Calculated properties

crystal & symmetry & case & theory & remark & magnetic moment per atom [μB/atom] & expt. \\
\hline
fcc Fe & Fm$\bar{3}$m & - & revPBE & not the ground state & 1.06 & Fe (fcc, Fm-3m): saturation moment per atom 2.5 μB (film, metastable fcc, epitaxial, high-spin, lattice constant 3.65 A) \\
Fe4Pd & Fmmm & - & LDA & - & 1.99 & - \\
CoNiSn2 & Pmm2 & +1.2% uniaxial strain along [100] & LDA & - & 0.07 & - \\
monoclinic H$_{4}$MnO$_{2}$BrCl & Cm & - & LDA+U & - & 0.56 & - \\
GdRh3Si7 & R-3c & - & PBE+U & - & 0.00 & - \\
Ni & Fm-3m & - & LDA & - & 0.54 & saturation moment per atom 0.6 μB (bulk) \\
cubic Re$_{2}$CoGa & Fm$\bar{3}$m & lattice parameters set to Fe$_{2}$CoGa values & PBE & - & 0.22 & - \\
CuZnO2 & P-4m2 & - & LDA & - & 0.18 & - \\
MoZrCrN3 & P3m1 & - & PBE & not the ground state & 0.00 & - \\
ReVS2Te2 & P-6m2, No. 187 & at 1 GPa & rev-vdW-DF2 & - & 0.14 & - \\
cubic Co & Fm$\bar{3}$m & - & WC+SOC & - & 1.66 & saturation moment per atom 1.7 μB (close-packed cubic) \\
tetragonal Fe$_{6}$CoPdNi$_{2}$ & P4mm & - & rSCAN & - & 2.05 & - \\